First-principles data

Compound  Space group  Case  Functional  Result
NaZnPS4  I-4  -  r2SCAN's bands with HSE06's correction to the gap (with spin-orbit coupling)  calculated band gap with spin-orbit coupling 4.28 eV
F<sub>2</sub>NaNbO<sub>2</sub>  Pc  -  r2SCAN+rVV10  formation energy -3.1 eV/atom
NbO<sub>6</sub>SbTi  P2<sub>1</sub>/c  -  r2SCAN with independent particles and HSE06's gap, at 589 nm  birefringence at 589 nm, if that lies below the direct gap 0.129; refractive index at 589 nm, if that lies below the direct gap 2.46
CF<sub>2</sub>Nb<sub>2</sub>Pb  P-3m1  -  r2SCAN+rVV10  formation energy -1.5 eV/atom
Cu<sub>2</sub>HfMgSe<sub>4</sub>  Pm  temperature: 600  a constant relaxation time in r2SCAN with spin-orbit coupling  Seebeck coefficient without doping at 600 K -94 μV/K
CsCuCl2  Cmcm  -  r2SCAN+rVV10, averaged at 300 K  mean hole mass 3.89 mₑ
Cl<sub>6</sub>Li<sub>2</sub>Te  P-31m  -  vdW-DF-cx  density 2.75 g/cm³; energy above competing phases -3 meV/atom
orthorhombic zinc dichloride  -  -  r2SCAN+rVV10  calculated band gap 4.6 eV
Pb2SnF6  P2/c  -  r2SCAN+rVV10  magnetic moment 0.0 μB/atom
PtSiTh  I4<sub>1</sub>md  -  r2SCAN, Reuss's bound at 300 K  Reuss bulk modulus at 300 K by r2SCAN 143.2 GPa
As<sub>2</sub>BaCu<sub>2</sub>  I4/mmm  -  LDA  states at Fermi level 0.45 per eV per atom
F<sub>2</sub>Ga<sub>2</sub>O  C2/c  -  r2SCAN+rVV10  magnetic moment 0.0 μB/atom
Zr<sub>4</sub>C<sub>3</sub>H  R-3m  -  r²SCAN  magnetic moment 0.1 μB/atom
NaScO2  I41/amd  -  r²SCAN  hole mass in the heaviest direction 3.61 mₑ; holes' distance to the next band at their edge 0.04 eV; electrons' least distance to the next band, among the states near their edge 1.13 eV; holes' least distance to the next band, among the states near their edge 0.00 eV; mean mass of the heavier carrier 2.54 mₑ; ratio of the heavier carrier's mean mass to the lighter one's 3.12
zinc-blende magnesium selenide  F-43m  -  r2SCAN+rVV10  mass of the electrons' large polaron 0.241 mₑ; mass of the holes' large polaron 1.988 mₑ; Fröhlich coupling α of the electrons 0.70; binding of the electrons' large polaron 30.1 meV; Fröhlich coupling α of the holes 1.82; binding of the holes' large polaron 79.8 meV
H<sub>3</sub>Na<sub>2</sub>Pd  Immm  -  anisotropic Eliashberg theory in r2SCAN  superconducting temperature by anisotropic Eliashberg theory in r2SCAN 3.3 K
Ca<sub>4</sub>Ga<sub>3</sub>Si<sub>5</sub>  Pmm2  -  PBEsol  formation energy -0.5 eV/atom
As<sub>3</sub>NbOSr<sub>3</sub>  Pnma  -  r2SCAN+rVV10  volume 28 Å³/atom
B<sub>2</sub>TaW  Amm2  -  LDA  formation energy -0.7 eV/atom
AuHSiY  P3m1  -  PBEsol  formation energy -0.7 eV/atom
ClNSn  Pmmn  -  rev-vdW-DF2  magnetic moment 0.0 μB/atom
Br<sub>2</sub>Cs<sub>3</sub>GeI<sub>3</sub>  Pmm2  -  r2SCAN+rVV10  magnetic moment 0.0 μB/atom
germanium(II) iodide (GeI<sub>2</sub>)  R-3m  -  r2SCAN+D4  holes' least distance to the next band, among the states near their edge 0.87 eV; hole mass in the lightest direction 1.08 mₑ; hole mass in the heaviest direction 1.51 mₑ; holes' distance to the next band at their edge 1.04 eV; mean electron mass within the layers 0.26 mₑ
Hg3AsSe4Br  P63mc  -  an independent-particle absorption spectrum (r2SCAN+rVV10, shifted to HSE06's gap)  birefringence at 589 nm 0.627; refractive index at 589 nm 3.35; calculated height of the onset of absorption above the band gap 0.28 eV